First-principles data

Task: estimate the RPBE result for B at the Σ11 (113)[1-10] symmetric tilt grain boundary in fcc Rh (one solute atom per 0.84 nm²) (remark: only its sign in r2SCAN was checked against measurements).
Answer: Rice-Wang change in cleavage work per impurity atom (negative when embrittling), impurity at its minimum-energy site on either cleaved surface 0.00 eV

Q: What does DFT (PBEsol) give for Ti substituting for Ru at the metastable form of the coincidence interface of RuAl(110) with O-terminated α-quartz SiO2(0001) (one solute atom per 1.26 nm², matched at 10:6 surface cells, rotated by 0°, SiO2 strained by 1.1% and -1%) (remark: the same calculation in r2SCAN missed its lab check; an idealized interface, with no sites tried inside the SiO2; the partner has distorted; the clean interface may be only metastable; the interface was relaxed in a higher electronic state; the conductor would break within itself first; the fracture surfaces are metastable; the bare oxygen-rich face may have a lower form)?
A: The Rice-Wang ΔW_sep per solute, solute retained on the cleaved RuAl surface (< 0 embrittling) is 1.07 eV.

Q: What does DFT (r2SCAN) give for Cl substituting for Al at the Al3Sc(111)/Ta-terminated WC-type TaN(0001) coincidence interface (solute coverage 1 atom per 0.87 nm², 1:4 coincidence cell, 0° rotation, TaN strained -1.6% and -1.6%) (remark: this method missed its lab check; an idealized interface, with no sites tried inside the TaN; the host has moments that may be an artifact; the conductor would break within itself first)?
A: The Rice-Wang ΔW_sep per solute, solute retained on the cleaved Al3Sc surface (< 0 embrittling) is -2.95 eV and the change in ideal work of separation per unit area on solute segregation, solute remaining on the Al3Sc surface is -0.54 J/m^2.

Q: What does RPBE give for Ru at the Σ13 (431)[-111] symmetric tilt grain boundary in fcc Cu (one solute atom per 0.98 nm²) (remark: only its sign in r2SCAN was checked against measurements)?
A: The Rice-Wang ΔW_sep per solute, no solute migration to a better surface site after cleavage (< 0 embrittling) is 0.47 eV.

Q: What does DFT (r2SCAN) give for interstitial F at the coincidence interface of Si-terminated CoSi2(111) with Ru(0001) (one solute atom per 0.86 nm², matched at 7:13 surface cells, rotated by 5.2°, Ru strained by 2% and 2%) (remark: this method missed its lab check; an idealized interface, with no sites tried inside the Ru; the conductor would break within itself first)?
A: The Rice-Wang ΔW_sep per solute, solute retained on the cleaved CoSi2 surface (< 0 embrittling) is -3.20 eV and the change in ideal work of separation per unit area on solute segregation, solute remaining on the CoSi2 surface is -0.60 J/m^2.

Q: What does RPBE give for Ni at the Σ19 (116)[1-10] STGB in bcc Mo (one solute per 0.61 nm² of boundary area) (remark: only its sign in r2SCAN was checked against measurements)?
A: The Rice-Wang change in cleavage work per impurity atom (negative when embrittling), impurity at its minimum-energy site on either cleaved surface is -0.11 eV.

Q: What does DFT (PBEsol) give for C at the coincidence interface of Cu(111) with C-terminated 3C-SiC(-1-1-1) (solute coverage 1 atom per 0.72 nm², 13:9 coincidence cell, 13.9° rotation, SiC strained -1.4% and -1.4%) (remark: the same calculation in r2SCAN missed its lab check; an idealized interface, with no sites tried inside the SiC; includes a transfer of charge that parted faces wouldn't have)?
A: The Rice-Wang ΔW_sep per solute, solute retained on the cleaved SiC surface (< 0 embrittling) is -1.85 eV.

Task: estimate the DFT (PBEsol) result for Cl substituting for Al at the Σ5 (210)[001] symmetric tilt grain boundary in CsCl-type RuAl (one solute atom per 1.19 nm²) (remark: not checked against measurements).
Answer: Rice-Wang change in cleavage work per impurity atom (negative when embrittling), impurity at its minimum-energy site on either cleaved surface -3.17 eV

Task: estimate the RPBE result for P substituting for Si at the coincidence interface of tetragonal MoSi2(110) with Si-terminated 3C-SiC(111) (one solute atom per 0.71 nm², matched at 4:9 surface cells, rotated by 0.1°, SiC strained by -2% and -2.3%) (remark: the same calculation in r2SCAN missed its lab check; an idealized interface, with no sites tried inside the SiC).
Answer: Rice-Wang ΔW_sep per solute, solute retained on the cleaved MoSi2 surface (< 0 embrittling) 0.16 eV

Q: What does DFT (PBEsol) give for Si at the Cu/TaN coincidence phase boundary, (111) plane of Cu against the N-terminated (0001) plane of WC-type TaN (solute coverage 1 atom per 0.66 nm², 4:3 coincidence cell, 30° rotation, TaN strained -0.6% and -0.6%) (remark: the same calculation in r2SCAN missed its lab check; an idealized interface, with no sites tried inside the TaN; the fracture surfaces are metastable)?
A: The Rice-Wang ΔW_sep per solute, solute retained on the cleaved TaN surface (< 0 embrittling) is -0.76 eV.

Q: What does r2SCAN+rVV10 give for interstitial H at the coincidence interface of Pnma NiSi(010) with two sheets of graphene (solute coverage of one atom per 1.13 nm², surface unit cells matched 4:21, relative rotation 12.6°, 2.4% and 1% strain on graphene) (remark: the same calculation in r2SCAN missed its lab check; an idealized interface, with no sites tried inside the graphene)?
A: The Rice-Wang ΔW_sep per solute, solute retained on the cleaved NiSi surface (< 0 embrittling) is -0.06 eV and the change in ideal work of separation per unit area on solute segregation, solute remaining on the NiSi surface is -0.01 J/m^2.

Q: What does DFT (PBEsol) give for the interfacial carbon interstitial in coincidence-matched Al3Sc(111)/TiN(111) with the TiN slab terminated by N (solute coverage 1 atom per 0.87 nm², 1:4 coincidence cell, 0° rotation, TiN strained -3.4% and -3.4%) (remark: the same calculation in r2SCAN missed its lab check; an idealized interface, with no sites tried inside the TiN; the conductor would break within itself first)?
A: The Rice-Wang ΔW_sep per solute, solute retained on the cleaved Al3Sc surface (< 0 embrittling) is -0.76 eV.

Task: estimate the RPBE result for B at the coincidence interface of Ir(111) with Ta-terminated WC-type TaN(0001) (one solute atom per 1.02 nm², matched at 16:13 surface cells, rotated by 13.9°, TaN strained by 2.7% and 2.7%) (remark: the same calculation in r2SCAN missed its lab check; an idealized interface, with no sites tried inside the TaN; the conductor would break within itself first).
Answer: Rice-Wang ΔW_sep per solute, solute retained on the cleaved TaN surface (< 0 embrittling) -0.17 eV

Task: estimate the RPBE result for Ni_Al at the (101)[010] symmetric tilt grain boundary in θ-CuAl2 (one solute per 0.92 nm² of boundary area) (remark: not checked against measurements; a lower structure of the clean boundary exists).
Answer: Rice-Wang ΔW_sep per solute, no solute migration to a better surface site after cleavage (< 0 embrittling) 0.56 eV

Q: What does DFT (r2SCAN) give for Cu at the coincidence interface of Ru(0001) with Ta-terminated WC-type TaN(0001) (one solute atom per 1.01 nm², matched at 16:13 surface cells, rotated by 13.9°, TaN strained by 2.2% and 2.2%) (remark: this method missed its lab check; an idealized interface, with no sites tried inside the TaN; the host has moments that may be an artifact; the conductor would break within itself first)?
A: The Rice-Wang embrittlement energy per solute atom, signed negative for embrittlers and positive for cohesion enhancers, solute ending up on the Ru fracture surface is -0.11 eV and the change in the Griffith work of interfacial separation due to the solute (solute on the Ru fracture surface) is -0.02 J/m^2.

Q: What does DFT (PBEsol) give for Cl solute atom at a CSL interface of Mo(110) and Ru(0001) (Γ = 1/1.05 atoms/nm², 15:16 interface supercell, twisted by 24.7°, Ru lattice strained 3% and 0.9%) (remark: the same calculation in r2SCAN missed its lab check; an idealized interface, with no sites tried inside the Ru)?
A: The Rice-Wang embrittlement energy per solute atom, signed negative for embrittlers and positive for cohesion enhancers, solute ending up on the Ru fracture surface is -4.18 eV.

Task: estimate the DFT (PBEsol) result for C substituting for Si at the coincidence interface of Si-terminated NiSi2(111) with Ti-terminated TiN(111) (one solute atom per 0.88 nm², matched at 7:12 surface cells, rotated by 10.9°, TiN strained by -2.8% and -2.8%) (remark: the same calculation in r2SCAN missed its lab check; an idealized interface, with no sites tried inside the TiN; the conductor would break within itself first).
Answer: Rice-Wang ΔW_sep per solute, solute retained on the cleaved NiSi2 surface (< 0 embrittling) 1.68 eV

Task: estimate the DFT (r2SCAN) result for the O interstitial at the CoSi2(111)/3C-SiC(111) coincidence interface with both sides Si-terminated (solute coverage 1 atom per 1.10 nm², 9:13 coincidence cell, 13.9° rotation, SiC strained 1.5% and 1.5%) (remark: this method missed its lab check; an idealized interface, with no sites tried inside the SiC).
Answer: Rice-Wang ΔW_sep per solute, solute retained on the cleaved CoSi2 surface (< 0 embrittling) 0.33 eV and change in ideal work of separation per unit area on solute segregation, solute remaining on the CoSi2 surface 0.05 J/m^2

Q: What does DFT (PBEsol) give for Cu at the Σ5 (310)[001] symmetric tilt grain boundary in fcc Al (one solute atom per 1.01 nm²) (remark: only its sign in r2SCAN was checked against measurements)?
A: The Rice-Wang change in cleavage work per impurity atom (negative when embrittling), impurity at its minimum-energy site on either cleaved surface is 0.33 eV.

Q: What does DFT (PBEsol) give for F at the Cu(111)/α-quartz SiO2(0001) coincidence interface with O-terminated SiO2 (solute coverage 1 atom per 0.66 nm², 4:1 coincidence cell, 0° rotation, SiO2 strained 2.8% and 2.8%) (remark: the same calculation in r2SCAN missed its lab check; an idealized interface, with no sites tried inside the SiO2; the fracture surfaces are metastable; the conductor would break within itself first; the bare oxygen-rich face may have a lower form)?
A: The Rice-Wang embrittlement energy per solute atom, signed negative for embrittlers and positive for cohesion enhancers, solute ending up on the Cu fracture surface is -1.02 eV.

Task: estimate the RPBE result for B at the (10-13)[1-210] symmetric tilt grain boundary in hcp Ru (one solute atom per 0.67 nm²) (remark: only its sign in r2SCAN was checked against measurements).
Answer: Rice-Wang change in cleavage work per impurity atom (negative when embrittling), impurity at its minimum-energy site on either cleaved surface 0.19 eV

Q: What does rev-vdW-DF2 give for H at the coincidence interface between Rh(111) and bilayer graphene (solute coverage of one atom per 0.81 nm², surface unit cells matched 13:16, relative rotation 13.9°, -1.6% and -1.6% strain on graphene) (remark: the same calculation in r2SCAN missed its lab check; an idealized interface, with no sites tried inside the graphene)?
A: The Rice-Wang embrittlement energy per solute atom, signed negative for embrittlers and positive for cohesion enhancers, solute ending up on the Rh fracture surface is -0.06 eV.

Task: estimate the DFT (PBEsol) result for Cl substitution for Ni at the (101) TB in MnP-type NiSi (one solute per 1.01 nm² of boundary area) (remark: not checked against measurements; the fracture surfaces are metastable).
Answer: Rice-Wang change in cleavage work per impurity atom (negative when embrittling), impurity at its minimum-energy site on either cleaved surface -3.90 eV

Q: What does DFT (r2SCAN) give for S at the coincidence heterointerface formed by Ta-terminated trigonal Ta2N(0001) and Cu(111) (solute coverage 1 atom per 0.72 nm², 13:9 coincidence cell, 13.9° rotation, Ta2N strained -1.2% and -1.2%) (remark: this method missed its lab check; an idealized interface, with no sites tried inside the Ta2N; the conductor would break within itself first)?
A: The Rice-Wang ΔW_sep per solute, solute retained on the cleaved Ta2N surface (< 0 embrittling) is -3.55 eV and the change in ideal work of separation per unit area on solute segregation, solute remaining on the Ta2N surface is -0.79 J/m^2.

Task: estimate the RPBE result for carbon at the coincidence-lattice interface of iridium (111) with the (0001) face of β-phase Si3N4 (solute coverage 1 atom per 1.60 nm², 25:3 coincidence cell, 30° rotation, Si3N4 strained 3.2% and 3.2%) (remark: the same calculation in r2SCAN missed its lab check; an idealized interface, with no sites tried inside the Si3N4; includes a transfer of charge that parted faces wouldn't have).
Answer: Rice-Wang ΔW_sep per solute, solute retained on the cleaved Si3N4 surface (< 0 embrittling) 1.07 eV

Task: estimate the RPBE result for the W-doped coincidence interface between Ru(0001) and Ti(0001) (Γ = 1/1.01 atoms/nm², 16:13 interface supercell, twisted by 13.9°, Ti lattice strained 2.2% and 2.2%) (remark: the same calculation in r2SCAN missed its lab check; an idealized interface, with no sites tried inside the Ti; the conductor would break within itself first).
Answer: Rice-Wang embrittlement energy per solute atom, signed negative for embrittlers and positive for cohesion enhancers, solute ending up on the Ru fracture surface -0.31 eV

Q: What does DFT (r2SCAN) give for H_i at the Al3Sc(111)/Ti(0001) CSL interface (Γ = 1/0.87 atoms/nm², 1:4 interface supercell, twisted by 0°, Ti lattice strained -1.6% and -1.6%) (remark: this method missed its lab check; an idealized interface, with no sites tried inside the Ti; the conductor would break within itself first)?
A: The Rice-Wang ΔW_sep per solute, solute retained on the cleaved Al3Sc surface (< 0 embrittling) is 0.25 eV and the change in ideal work of separation per unit area on solute segregation, solute remaining on the Al3Sc surface is 0.05 J/m^2.

Task: estimate the DFT (r2SCAN) result for Ti substituted for Si at the (211) twin boundary of C11b-type WSi2 (one solute per 0.85 nm² of boundary area) (remark: not checked against measurements).
Answer: Rice-Wang ΔW_sep per solute, no solute migration to a better surface site after cleavage (< 0 embrittling) 1.49 eV, ΔW_sep per unit area, no solute redistribution after cleavage 0.28 J/m^2 and FS segregation energy of the solute from a substitutional site in bulk WSi2, solute remaining at the site exposed by cleavage (negative = bound) -0.96 eV

Q: What does RPBE give for Cu at the Ru(0001)/TiN(111) coincidence interface with N-terminated TiN (solute coverage 1 atom per 1.01 nm², 16:13 coincidence cell, 13.9° rotation, TiN strained 0.3% and 0.3%) (remark: the same calculation in r2SCAN missed its lab check; an idealized interface, with no sites tried inside the TiN)?
A: The Rice-Wang ΔW_sep per solute, solute retained on the cleaved TiN surface (< 0 embrittling) is -0.13 eV.

Task: estimate the RPBE result for Ni at the Rh(111)/α-quartz SiO2(0001) coincidence interface with O-terminated SiO2 (solute coverage 1 atom per 0.81 nm², 13:4 coincidence cell, 13.9° rotation, SiO2 strained -1.5% and -1.5%) (remark: the same calculation in r2SCAN missed its lab check; an idealized interface, with no sites tried inside the SiO2; the fracture surfaces are metastable; the bare oxygen-rich face may have a lower form).
Answer: Rice-Wang embrittlement energy per solute atom, signed negative for embrittlers and positive for cohesion enhancers, solute ending up on the Rh fracture surface -0.32 eV

Q: What does r2SCAN+rVV10 give for interstitial H at the coincidence interface of Al3Sc(111) with two sheets of graphene (one solute atom per 0.87 nm², matched at 3:16 surface cells, rotated by 30°, graphene strained by 1.8% and 1.8%) (remark: the same calculation in r2SCAN missed its lab check; an idealized interface, with no sites tried inside the graphene)?
A: The Rice-Wang strengthening energy per solute atom (negative if embrittling) with the solute on the graphene fracture surface is 1.90 eV and the change in the work of separation per area (solute on the graphene fracture surface) is 0.35 J/m².

Task: estimate the DFT (PBEsol) result for interstitial H at the Σ11 (113)[1-10] symmetric tilt grain boundary in L12 Al3Sc (one solute per 1.11 nm² of boundary area) (remark: not checked against measurements).
Answer: Rice-Wang change in cleavage work per impurity atom (negative when embrittling), impurity at its minimum-energy site on either cleaved surface -0.37 eV